Simulation summary

Ni(111) on AlF3(01−12) (rhombohedral trifluoride structure); r2SCAN+rVV10 (remark: this method failed a lab check: a work of adhesion's change between two substrates); work of separation (WoS) 0.45 J m-2; interfacial work of adhesion (bounded above by 2γ of the metal) 0.45 J m-2; angle of contact 145 deg
indium arsenide (110) on top of copper gallium telluride (110); HSE06; VBO (InAs relative to CuGaTe₂) -0.27 eV
Rh on amorphous HfSiO4; r2SCAN (remark: a learned potential made the glass); work function of the separated electrode 4.758 eV; unrelaxed W_sep 0.957 J m-2
tin(100) coating on molybdenum dioxide (1̄01); r2SCAN+rVV10; work of separation (WoS) 0.61 J m-2; interfacial work of adhesion (bounded above by 2γ of the metal) 0.61 J m-2; angle of contact 89 deg; separation between the metal and substrate slabs 2.31 angstrom
bismuth(0001) on top of tin monoxide (001); r2SCAN+rVV10 (remark: this method failed a lab check: work of separation); work of interfacial separation 0.34 J m-2
bismuth(0001) coating on lanthanum phosphate (010); r2SCAN+rVV10 (remark: this method failed a lab check: a work of adhesion's change between two substrates); work of separation (WoS) 0.29 J m-2; interfacial work of adhesion (bounded above by 2γ of the metal) 0.29 J m-2; angle of contact 94 deg
BaNi gate on amorphous silica; r2SCAN (remark: a learned potential made the glass); effective workfunction Φ_eff 2.815 eV; work function of the separated electrode 2.304 eV
4H-SiC–amorphous In₀.₇Ti₀.₃O₁.₆₅ interface; r2SCAN with hybrid band edges (remark: a learned potential made the glass); VBO (4H-SiC relative to In₀.₇Ti₀.₃O₁.₆₅) 2.272 eV
indium contact to aluminum antimonide (001); r2SCAN with HSE06 band edges (remark: this method failed a lab check: a barrier's change between two contacts on one III–V crystal; this method failed a lab check: a barrier's change between two nitrides or other such compounds on Si or Ge); barrier height ΦBn 1.14 eV; barrier height ΦBp 0.43 eV
AlInN₂(010) [wurtzite (10-10)] on top of rhombohedral molybdenum disulfide (0001); r2SCAN+rVV10 with HSE06 band edges; VBO (AlInN₂ relative to MoS₂) -0.22 eV; CBO (AlInN₂ relative to MoS₂) 0.88 eV
Fm-3m Th(111) on R-3c LaAlO3(0001); r2SCAN+rVV10 (remark: this method failed a lab check: work of separation); work of interfacial separation 1.49 J m-2
Mo in place of Ti at the interface of TiSi(010) on Si(110), 1.59×10¹⁴ per cm²; r2SCAN (remark: an idealized interface; this method failed its lab check); n-type SBH 0.28 eV; SBH for holes 0.50 eV
LiZn(100) on top of iridium oxide (110); r2SCAN+rVV10; work of interfacial separation 3.23 J m-2; shortest interfacial contact distance 1.90 angstrom; ΔΦ (LiZn relative to IrO₂) -2.72 eV
titanium silicon carbide (0001)/strontium hydride chloride (001) stack; r2SCAN+rVV10 with HSE06 band edges (remark: this method failed a lab check: a barrier's change between two metals on one substrate); barrier height ΦBn 0.76 eV; barrier height ΦBp 4.28 eV
Nb₃In contact to 6H-SiC(0001); r2SCAN with HSE06 band edges (remark: this method failed its lab check); barrier height ΦBn 0.74 eV; barrier height ΦBp 2.17 eV
copper(I) bromide (110) on top of copper aluminum diselenide (110); r2SCAN+rVV10 with dielectric-dependent hybrid r2SCAN band edges (remark: this method missed its lab check); VBO (CuBr relative to CuAlSe₂) -0.27 eV; CBO (CuBr relative to CuAlSe₂) -0.15 eV